DFT results

| Formula | Case | Method | Remark | Result |
|---|---|---|---|---|
| amorphous In-Ga-Zn-O (In:Ga:Zn = 1:3:2) | O atom (bonded to 2 Ga and 1 Zn; 3.09 Å from the defect) at an O vacancy with one H 3.9 Å away (charge -1; as H on metal; the missing O was bonded to 1 Ga and 3 Zn; the metals nearest to the vacant site are Ga at 1.6 Å, Zn at 1.6 Å, Ga at 2.0 Å, Ga at 3.2 Å and Ga at 3.3 Å) | r²SCAN | such values missed their lab check; a learned potential made the glass; it may ionize in a larger cell; metals trap two of the electrons, and in HSE06 such forms are almost never as stable as charge +1 | ¹⁷O C_Q 4.11 MHz; asymmetry η_Q of the quadrupole coupling tensor 0.45 |
| amorphous In-Zn oxide (In:Zn = 1:2) | O atom (bonded to 2 In and 1 Zn; 3.03 Å from the defect) at interstitial H (charge -1; as a hydroxyl; nearest metals Zn at 2.4 Å, In at 2.5 Å, Zn at 2.6 Å, In at 2.7 Å and Zn at 2.7 Å) | r²SCAN | such values missed their lab check; a learned potential made the glass; it may ionize in a larger cell; metals trap two of the electrons, and in HSE06 such forms are almost never as stable as charge +1 | ¹⁷O C_Q 2.72 MHz; asymmetry η_Q of the quadrupole coupling tensor 0.70 |
| amorphous In-Zn-O with In:Zn = 2:1 | O atom (bonded to 2 In and 3 Zn; 3.08 Å from the defect) at an O vacancy with one H 4.4 Å away (charge -1; as H on metal; the missing O was bonded to 2 In and 2 Zn; the metals nearest to the vacant site are In at 1.8 Å, In at 2.0 Å, Zn at 2.2 Å, Zn at 3.2 Å and In at 3.5 Å) | r²SCAN | such values missed their lab check; a learned potential made the glass; the structure isn't a minimum in HSE06; it may ionize in a larger cell; metals trap two of the electrons, and in HSE06 such forms are almost never as stable as charge +1; the sign means little, as η is near 1 | ¹⁷O C_Q 1.85 MHz; asymmetry η_Q of the quadrupole coupling tensor 0.97 |
| amorphous In-Zn-O with In:Zn = 1:1 | O atom (bonded to 3 In and 1 Zn at 1.93 to 2.31 Å), defect-free, quenched sample 5 | r²SCAN | such values missed their lab check; a learned potential made the glass | ¹⁷O C_Q 2.22 MHz; asymmetry η_Q of the quadrupole coupling tensor 0.51 |
| amorphous In-Zn-O with In:Zn = 1:3 | O atom (bonded to 2 In and 2 Zn; 3.93 Å from the defect) at an O vacancy holding one H (charge -1; as H on metal; the missing O was bonded to 3 In and 1 Zn; nearest metals In at 1.6 Å, In at 2.0 Å, Zn at 2.3 Å, In at 2.7 Å and In at 3.6 Å) | HSE06 on r²SCAN geometries | such values missed their lab check; a learned potential made the glass; it may ionize in a larger cell; metals trap two of the electrons, and in HSE06 such forms are almost never as stable as charge +1 | ¹⁷O C_Q 3.00 MHz |
| amorphous In-Zn oxide (In:Zn = 5:1) | O atom (bonded to 4 In; 2.68 Å from the defect) at interstitial H (charge +1; as a hydroxyl; nearest metals In at 2.6 Å, In at 2.8 Å, In at 2.9 Å, In at 2.9 Å and In at 3.1 Å) | r²SCAN | such values missed their lab check; a learned potential made the glass | ¹⁷O C_Q 3.20 MHz; asymmetry η_Q of the quadrupole coupling tensor 0.70 |
| amorphous In-Ga-Zn-O (In:Ga:Zn = 5:1:3) | O atom (bonded to 2 In and 1 Zn; 3.90 Å from the defect) at an O vacancy (charge 0; the missing O was bonded to 1 In, 1 Ga and 1 Zn; nearest metals Ga at 1.4 Å, Zn at 1.6 Å, In at 2.1 Å, Zn at 3.3 Å and Zn at 3.4 Å) | r²SCAN | such values missed their lab check; a learned potential made the glass | ¹⁷O C_Q 4.10 MHz; asymmetry η_Q of the quadrupole coupling tensor 0.18 |
| amorphous In-Ga-O with In:Ga = 1:5 | O atom (bonded to 4 Ga; 2.26 Å from the defect) at an O vacancy (charge +2; the missing O was bonded to 3 Ga; nearest metals Ga at 2.0 Å, Ga at 2.0 Å, Ga at 2.3 Å, Ga at 2.8 Å and Ga at 3.0 Å) | HSE06 on r²SCAN geometries | such values missed their lab check; a learned potential made the glass | ¹⁷O C_Q -2.19 MHz |
| amorphous In-Ga-Zn-O (In:Ga:Zn = 3:1:1) | O atom (bonded to 3 In and 1 Ga; 2.88 Å from the defect) at an O vacancy holding one H (charge -1; as H on metal; the missing O was bonded to 2 In and 2 Zn; nearest metals Zn at 1.9 Å, In at 2.2 Å, In at 2.3 Å, Zn at 2.3 Å and Zn at 3.0 Å) | LAK on r²SCAN geometries | such values missed their lab check; a learned potential made the glass; it may ionize in a larger cell; metals trap two of the electrons, and in HSE06 such forms are almost never as stable as charge +1 | ¹⁷O C_Q -1.49 MHz |
| amorphous In-Zn oxide (In:Zn = 1:5) | O atom (bonded to 4 Zn; 3.57 Å from the defect) at an O vacancy (charge +2; the missing O was bonded to 1 In and 2 Zn; nearest metals In at 2.1 Å, Zn at 2.3 Å, Zn at 2.4 Å, Zn at 3.1 Å and Zn at 3.1 Å) | r²SCAN | such values missed their lab check; a learned potential made the glass | ¹⁷O C_Q -2.49 MHz; asymmetry η_Q of the quadrupole coupling tensor 0.48 |
| amorphous In-Ga-Zn-O (In:Ga:Zn = 4:1:1) | O atom (bonded to 4 In; 2.83 Å from the defect) at an O vacancy (charge 0; the missing O was bonded to 3 In and 1 Zn; nearest metals In at 1.9 Å, In at 2.2 Å, Zn at 2.5 Å, In at 2.6 Å and Ga at 3.2 Å) | LAK on r²SCAN geometries | such values missed their lab check; a learned potential made the glass | ¹⁷O C_Q 2.55 MHz |
| amorphous In-Ga-Zn-O (In:Ga:Zn = 1:4:1) | O atom (bonded to 1 In, 2 Ga and 1 Zn; 2.43 Å from the defect) at an O vacancy holding two H (charge 0; as two H on metals; the missing O was bonded to 1 In, 1 Ga and 1 Zn; nearest metals Ga at 1.7 Å, Zn at 2.1 Å, In at 2.3 Å, Ga at 3.3 Å and Ga at 3.7 Å) | LAK on r²SCAN geometries | such values missed their lab check; a learned potential made the glass | ¹⁷O C_Q 3.55 MHz |
| amorphous Ga-Zn oxide (Ga:Zn = 1:2) | O atom (bonded to 3 Ga; 3.45 Å from the defect) at an O vacancy (charge 0; the missing O was bonded to 1 Ga and 2 Zn; nearest metals Zn at 1.3 Å, Ga at 1.6 Å, Zn at 2.2 Å, Zn at 3.4 Å and Ga at 3.4 Å) | r²SCAN | such values missed their lab check; a learned potential made the glass | ¹⁷O C_Q 3.76 MHz; asymmetry η_Q of the quadrupole coupling tensor 0.54 |
| amorphous In-Ga-O with In:Ga = 1:2 | O atom (bonded to 3 Ga; 2.92 Å from the defect) at an O vacancy (charge 0; the missing O was bonded to 3 Ga; nearest metals Ga at 1.6 Å, Ga at 1.7 Å, Ga at 2.3 Å, Ga at 2.9 Å and Ga at 3.1 Å) | r²SCAN | such values missed their lab check; a learned potential made the glass | ¹⁷O C_Q 4.85 MHz; asymmetry η_Q of the quadrupole coupling tensor 0.37 |
| amorphous Ga-Zn-O with Ga:Zn = 1:1 | O atom (bonded to 1 Ga and 2 Zn; 3.09 Å from the defect) at interstitial H (charge -1; as H on metal; nearest metals Zn at 1.6 Å, Zn at 1.8 Å, Ga at 2.8 Å, Zn at 2.9 Å and Zn at 2.9 Å) | HSE06 on r²SCAN geometries | such values missed their lab check; a learned potential made the glass; usually not the lowest form at this charge | ¹⁷O C_Q 3.70 MHz |
| amorphous In2O3 | O atom (bonded to 4 In at 2.06 to 2.59 Å), defect-free, quenched sample 5 | HSE06 on r²SCAN geometries | such values missed their lab check; a learned potential made the glass | ¹⁷O C_Q -2.57 MHz |